Simulation summary

| crystal | case | functional | remark | stable charge with the Fermi level at the VBM of amorphous InGaZnO4 [e] | stable charge with the Fermi level at the CBM of amorphous InGaZnO4 [e] |
|---|---|---|---|---|---|
| interstitial-type O defect near the boundary of non-crystalline Al2O3 on non-crystalline InGaZnO4 | 4.1 Å into the amorphous InGaZnO4 from interface 2, bonded to 1 Ga + 1 O + 1 Zn at charge 0, bonded to 1 Al + 2 In + 1 Zn at charge -2 | r2SCAN | one site in one model; shallow levels aren't counted; includes a wider rearrangement of the stack; its depth differs with its charge | 0.00 | -2 |
| O_i at the a-SiO2/a-InGaZnO4 interface (model no. 2) | amorphous SiO2 layer, 0.4 Å away from interface 2, bonded to 2 oxygen when the charge is +2, and to 1 silicon and 2 zinc when it is -2 | TASK | one site in one model; shallow levels aren't counted; includes a wider rearrangement of the stack; the defect moves or rebonds away from this site | 1 | -2 |